DFT results

- W₃Si₅C₈ (P3m1): SevenNet-l3i5 (machine-learned potential) (remark: without LO-TO splitting) highest optical phonon frequency at Γ 888 cm-1
- ScNi₂InN (P4/mmm): DFT (r2SCAN) DOS near E_F (about ±0.2 eV) 0.606 states/eV per atom, polycrystalline shear modulus in the Voigt-Reuss-Hill approximation 56.24 GPa, modulus of elasticity (Hill average) 149.5 GPa, elastic stiffness constant C11 200.8 GPa, elastic stiffness constant C12 134.7 GPa, elastic stiffness constant C13 74.14 GPa
- Cu3AuZn (C2/c): r2SCAN+SOC DOS near E_F (about ±0.2 eV) 0.274 states/eV per atom
- Ca₂BiSbO₆ (R3̄): MS2 median photon energy hν for optical transitions 6.806 eV
- CrIr3 (Pm-3m): BEEF-vdW elastic Debye temperature θ_D 455.8 K
- ScRhSn (Pnma): MACE-MPA-0 (machine-learned potential) B_0 107 GPa
- Ta3Nb (Cmcm): DFT (r2SCAN) DOS near E_F (about ±0.2 eV) 1.253 states/eV per atom
- Ru₃PtNiAl₅ (P4mm), shear strain of +4.5% between the [001] and [100] directions: WC DOS near E_F (about ±0.2 eV) 0.429 states/eV per atom
- WAg12 (Im-3): optB88-vdW (remark: doubtful: it includes the strain energy of another functional's geometry) formation energy per atom 0.35 eV atom⁻¹
- ε-Bi₂O₃, ε_[100] = +1%, uniaxial: DFT (r2SCAN) maximum first-shell bond length around bismuth 2.555 Å
- KNaTa₂O₆ (Amm2), biaxial ε_∥ = +4.5%, (001) plane: DFT-PBEsol (remark: without LO-TO splitting) highest optical phonon frequency at Γ 699 cm-1
- LaAgAuGa₂ (P4/nmm): r2SCAN+rVV10 DOS near E_F (about ±0.2 eV) 0.528 states/eV per atom
- Ga₂AlN₃ (P3m1), biaxial ε_∥ = -2%, (0001) plane: hybrid DFT (HSE06) out-of-plane strain ε_⊥ for the (0001) orientation 0.944 %
- Ag₂CuIn (P3m1): WC cell volume per atom 17.2 Å^3/atom
- Ni₂PdAgIn₂ (Amm2): BEEF-vdW (remark: doubtful: it includes the strain energy of another functional's geometry) formation energy per atom -0.03 eV atom⁻¹
- V₃GeN₂ (P6₃/mmc): SOGGA11 formation energy per atom -0.90 eV atom⁻¹
- HgB₄O₇ (Cmcm): DD-r2SCANH calculated band gap 6.20 eV
- U₂Pt₂In (P4/mbm): DFT-PBEsol (remark: not the ground state) formation energy per atom -0.40 eV atom⁻¹
- W2Pt4CuNi (P4/nmm): MACE-MPA-0 (machine-learned potential) min. optical phonon freq. at Γ (imag. as negative) 53.28 cm-1
- Cd₂Hg₃S₅ (R3m), ε_[11̄00] = -2.4%, uniaxial: PET-MAD-S 1.6 (machine-learned potential) cell volume per atom 25.7 Å^3/atom
- Au (Fm-3m), -2.4% uniaxial strain along [110]: r2SCAN+D3(BJ) DOS near E_F (about ±0.2 eV) 0.265 states/eV per atom, ⟨v_F⟩ 14.44 10⁵ m/s
- Co₃Ni₂ (P4/mmm): vdW-DF-cx (remark: doubtful: it includes the strain energy of another functional's geometry) formation energy per atom 0.01 eV atom⁻¹
- NiMgAs (F-43m), on the lattice of NiZnAs: DFT (r2SCAN) B_0 136 GPa
- ScNiAl₂ (Cmcm), ε_[100] = +2.4%, uniaxial: DFT-PBEsol reflectance (589 nm) 55.50 %, 589 nm refractive index 2.965, k at 589 nm 3.306, 193 nm refractive index 1.157, k at 193 nm 2.443
- CrMnPt6 (P4/mmm): PET-OMat-S (machine-learned potential) cell volume per atom 15.0 Å^3/atom
- MgLi₂SiTe₄ (I4̄2m): SCAN (remark: doubtful) hole conductivity effective mass (directional harmonic mean) 0.988 mₑ
- MnGe₄S₅ (I4), ↑↓↑↓ spin stacking of (110) planes: hybrid DFT (HSE06) maximum local spin moment 4.497 μ_B
- CaSnN₂ (Pmmn): DFT (r2SCAN) hole conductivity effective mass (directional harmonic mean) 0.747 mₑ, polycrystalline shear modulus in the Voigt-Reuss-Hill approximation 51.49 GPa, modulus of elasticity (Hill average) 132.7 GPa, polycrystalline Poisson's ratio ν (Hill average) 0.288, v_L (polycrystal) 5.848 km s⁻¹
- Au₂ZnSiSe₂Te₂ (C2): DFT (r2SCAN) hole conductivity effective mass (directional harmonic mean) 1.064 mₑ, polycrystalline shear modulus in the Voigt-Reuss-Hill approximation 16.05 GPa, modulus of elasticity (Hill average) 42.31 GPa, polycrystalline Poisson's ratio ν (Hill average) 0.318, v_L (polycrystal) 2.917 km s⁻¹
- Nb₁₂WO₃₃ (C2), biaxial ε_∥ = +0.5%, (100) plane: DFT-PBEsol calculated direct band gap 2.153 eV
- InMnVH₆ (P312): DFT-PBEsol DOS near E_F (about ±0.2 eV) 0.227 states/eV per atom, near-E_F spin polarization 68.88 %, maximum local spin moment 1.053 μ_B
- ScNiCoGe (F4̄3m), pressurized to 15 GPa: DFT (LDA) cell volume per atom 11.7 Å^3/atom